Simulation summary

ZrCo2P2 [P-3m1]
functional: MS-PBEl
remark: doubtful: it includes the strain energy of another functional's geometry
heat of formation: -0.87 eV/atom

NiCu6Al [P4/mmm], Au substituting for Cu (next to 2 Al, 8 Cu and 2 Ni), 1 in 24
functional: r2SCAN+rVV10+SOC
density of states N(E) averaged over approximately E$_{F}$ ± 0.4 eV: 0.368 states/eV per atom

Nb2VMo [F-43m], (110) surface, 4.5 Å film
functional: HSEsol
calculated band gap: 0.00 eV

HfFeGe [I4/mmm, tetragonal]
functional: LDA
density of states N(E) averaged over approximately E$_{F}$ ± 0.2 eV: 0.792 states/eV per atom
spin polarization near E$_{F}$: -28.25 %
maximum atom-resolved spin moment: 1.332 μB

BeHg$_{3}$Zn$_{2}$Te$_{6}$ [Cm, monoclinic], neutral Zn vacancy (site 2 of 2), vs. pure elements, 36 atoms/cell
functional: HSE06
remark: doubtful: it includes the strain energy of another functional's geometry
defect formation enthalpy ΔH$_{f}$: 2.74 eV

Ta$_{2}$NiGe [P2$_{1}$/m, monoclinic], (010) surface plane, slab thickness = 5.4 Å
functional: r2SCAN+rVV10
remark: doubtful: the gap is so narrow that the bands may be crossed or inverted
calculated band gap: 0.03 eV

WMoC$_{2}$ [Imm2, orthorhombic], (100) surface plane, slab thickness = 7.2 Å
functional: PBEsol
remark: doubtful
density of states N(E) averaged over approximately E$_{F}$ ± 0.2 eV: 0.399 states/eV per atom

Sc$_{8}$FeCu$_{2}$ [C2/m, monoclinic], (110) surface plane, slab thickness = 4.5 Å
functional: HSE06
remark: doubtful: it includes the strain energy of another functional's geometry
specific surface energy: 1.37 J m-2